Simulation summary

Formula  Case  Theory  Remark  Result
Si(100)-(2×1) surface with one NH₂ and one H per dimer and all NH₂ groups aligned on one side of the row  reaction Si-H* + MoCl5 → Si-Cl* + MoHCl4 at a full inhibitor layer of butanethiol (bound by BuSH + NH2* → C4H9S* + NH3; 3.4 per nm²), less one molecule per cell,, simulation cell cross-section 1.18 nm²  HSE06-D3(BJ)//r²SCAN+rVV10  not checked against measurements; an electron may have moved between the precursor and the surface; its electronic state is in doubt  transition-state energy (relative to the separated reactants) -0.42 eV; activation barrier (from the adsorbed state) 0.84 eV; shift of the transition-state energy by the inhibitor (inhibited less uninhibited surface, each at its best site) 0.28 eV
clean Ru(0001)  reaction Ru(tmm)(CO)3 → Ru(tmm)(CO)2* + CO* (Ru(tmm)(CO)3 = tricarbonyl(trimethylenemethane)ruthenium) at a full inhibitor layer of phenol (bound by phenol → C6H5O* + ½ H2; 2.5 per nm²), less one molecule per cell,, 1.57 nm² periodic slab, gas held at 10 Pa  transition-state theory on r²SCAN+rVV10  not checked against measurements; the product can fall back, so it assumes a further step that takes 1 s; with estimated vibrations  log10 of the net rate per site in s⁻¹, ignoring competing reactions (150 °C) -2.5; log10 of the net rate per site in s⁻¹, ignoring competing reactions (250 °C) -2.0; log10 of the net rate per site in s⁻¹, ignoring competing reactions (350 °C) -1.7
bare Cu(111)  reaction HfCl4 → HfCl3* + Cl* at a full inhibitor layer of diethyl disulfide (bound by Et2S2 → 2 C2H5S*; 2.7 per nm²), less one molecule per cell,, 1.48 nm² cell  optB88-vdW//r²SCAN+rVV10  not checked against measurements; the inhibitors move aside, over an unknown barrier; the reference layer relaxed to a lower form  transition-state energy (relative to the separated reactants) -1.19 eV; activation barrier (from the adsorbed state) 0.58 eV; shift of the transition-state energy by the inhibitor (inhibited less uninhibited surface, each at its best site) -0.48 eV; reaction energy (from the separated reactants to the adsorbed products) -1.57 eV
O-precovered Mo(110) (θ = 0.5 ML, threefold hollows, 2×1 structure)  reaction MoF6 → MoF5* + F*, 1.12 nm² periodic slab, gas held at 10 Pa  transition-state theory on r²SCAN+rVV10  this method missed its lab check on sticking probabilities; from a constrained structure, not a true saddle; its electronic state is in doubt; with estimated vibrations  log10 of the reverse rate constant in s⁻¹ (250 °C) 3.2
TiN(111), with a full layer of NH in the places of the next N  reaction N-H* + RuCp2 → N-Ru(C5H5)* + CpH (RuCp2 = bis(cyclopentadienyl)ruthenium), 0.93 nm² cell  optB88-vdW//r²SCAN+rVV10  not checked against measurements  reaction energy (from the separated reactants to the separated products) 0.68 eV
amorphous MoO₃ with an OH density of 4.1 nm⁻², as a model of native Mo oxide  reaction Ru(cymene)(chd) → Ru(cymene)* + chd (Ru(cymene)(chd) = (1,3-cyclohexadiene)(p-cymene)ruthenium), 1.46 nm² periodic slab, gas held at 10 Pa  transition-state theory on optB88-vdW//r²SCAN+rVV10  r2SCAN+rVV10 missed its lab check on sticking probabilities; a lower path may exist; an upper limit; from a constrained structure, not a true saddle; its electronic state is in doubt; one patch of a glass that a learned potential made; with estimated vibrations  Arrhenius activation energy of the reaction from the adsorbed state (250 °C) 1.49 eV; log10 of the rate constant of the reaction from the adsorbed state in s⁻¹ (250 °C) -1.8; log10 of the reaction probability per collision (250 °C) -1.8
amorphous HfO₂ with 6.7×10¹⁴ OH/cm²  HfI4 adsorbed on a full inhibitor layer of (dimethylamino)trimethylsilane (bound by SiMe3(NMe2) + H* → SiC3H9* + C2H7N; 2.5 per nm²), less one molecule per cell,, 1.19 nm² periodic slab, gas held at 10 Pa  transition-state theory on r²SCAN+rVV10  not checked against measurements; it binds more strongly between the inhibitors; one patch of a glass that a learned potential made; with estimated vibrations  log10 of the equilibrium fractional coverage by the intact molecule, ignoring reactions (250 °C) -0.9
β-Si3N4(0001) with 6.0 Si-H and 6.0 NH per nm²  reaction Si-H* + MoF6 → Si-F* + MoHF5, 1.50 nm² cell, gas at 10 Pa  transition-state theory on rev-vdW-DF2//r²SCAN+rVV10  this method missed its lab check on sticking probabilities; includes a rearrangement of the surface; the adsorbed molecule has a nearly broken bond  Arrhenius activation energy of the reaction from the adsorbed state (250 °C) 1.56 eV; log10 of the rate constant of the reaction from the adsorbed state in s⁻¹ (250 °C) -3.6
clean W(110)  reaction C5H15N2Si* → CH3* + C4H12N2Si* at a full inhibitor layer of tris(dimethylamino)(methyl)silane (bound by SiMe(NMe2)3 → SiC5H15N2* + C2H6N*; 1.3 per nm²), simulation cell cross-section 1.48 nm²  RPBE//r²SCAN+rVV10  r2SCAN+rVV10 missed its lab check on layers' densities and losses; a higher saddle may lie on the way  activation barrier 0.86 eV
methylated amorphous SiO2 (a model of SiOCH), with 2.8 Si-CH3 and 1.4 OH per nm²  reaction O-H* + Ru(tmm)(CO)3 → O-Ru(CO)3(tmm·H)* (Ru(tmm)(CO)3 = tricarbonyl(trimethylenemethane)ruthenium) at a full inhibitor layer of (tert-butyl)(dimethylamino)dimethylsilane (bound by SiMe2(tBu)(NMe2) + H* → SiC6H15* + C2H7N; 0.7 per nm²), 1.45 nm² cell, gas at 10 Pa  transition-state theory on r²SCAN+rVV10  not checked against measurements; one patch of a glass that a learned potential made; the product can fall back, so it assumes a further step that takes 1 s; the slab may have a lower form; with estimated vibrations  log10 of the net rate per site in s⁻¹, ignoring competing reactions (150 °C) -18.3; log10 of the net rate per site in s⁻¹, ignoring competing reactions (250 °C) -17.5; log10 of the net rate per site in s⁻¹, ignoring competing reactions (350 °C) -16.9
θ-TaN(0001) with a complete NH layer occupying the sites of the next N layer  reaction N-H* + MoO2Cl2 → N-MoO2Cl* + HCl, 0.89 nm² periodic slab, gas held at 10 Pa  transition-state theory on rev-vdW-DF2//r²SCAN+rVV10  not checked against measurements; a structure isn't fully relaxed; its electronic state is in doubt; with estimated vibrations  Arrhenius activation energy of desorption of the gaseous product (250 °C) 0.23 eV; log10 of the rate constant of desorption of the gaseous product in s⁻¹ (250 °C) 13.0
clean Co(0001)  reaction HfCp2Cl2 → Hf(C5H5)2Cl* + Cl* (HfCp2Cl2 = dichlorobis(cyclopentadienyl)hafnium), simulation cell cross-section 0.84 nm²  optB88-vdW//r²SCAN+rVV10  r2SCAN+rVV10 missed its lab check on barriers; a higher saddle may lie on the way; crowded by its periodic images; the adsorbed molecule has a nearly broken bond  activation barrier (from the adsorbed state) 0.12 eV
amorphous TiO2 with 4.1 OH per nm², carrying the product of O-H* + Mo(NtBu)2(NMe2)2 → O-Mo(NtBu)2(NMe2)* + HNMe2  reaction Mo(NtBu)2(NMe2)* + H2 → MoH(NtBu)2* + HNMe2 (with further changes of bonds), 1.46 nm² cell  optB88-vdW//r²SCAN+rVV10  not checked against measurements; one patch of a glass that a learned potential made; other bonds change too; the precursor's own reaction is doubtful  activation barrier (from the adsorbed state) 0.50 eV; transition-state energy (relative to the separated reactants) 0.37 eV; reaction energy (from the separated reactants to the adsorbed products) -0.58 eV; reaction energy (from the separated reactants to the separated products) 0.52 eV; desorption energy of the gaseous product 1.10 eV
OH-terminated disordered RuO₂ layer on Ru(0001) at 3.8 OH/nm², modelling native ruthenium oxide  reaction C4H12NSi* + H2 → C4H13NSi + H* at a full inhibitor layer of bis(dimethylamino)dimethylsilane (bound by SiMe2(NMe2)2 + H* → SiC4H12N* + C2H7N; 1.9 per nm²), 1.57 nm² periodic slab, gas held at 10 Pa  transition-state theory on rev-vdW-DF2//r²SCAN+rVV10  r2SCAN+rVV10 missed its lab check on layers' densities and losses; its electronic state is in doubt; one patch of a glass that a learned potential made; the reference surface relaxed to a lower form; with estimated vibrations  log10 of the rate constant of the reaction from the adsorbed state in s⁻¹ (250 °C) -6.9
amorphous Al2O3 with 7.2 OH per nm²  reaction SiCl4 → SiCl3* + Cl* (with one of the surface's OH pulled off it and onto the Si in the product's settled form, so that the unit has no bond to the surface), 1.11 nm² cell  rev-vdW-DF2//r²SCAN+rVV10  not checked against measurements; a product has no bond to the surface, and might desorb; one patch of a glass that a learned potential made; other bonds change too; the slab has a lower form  reaction energy (from the separated reactants to the adsorbed products, with the surface annealed) -0.89 eV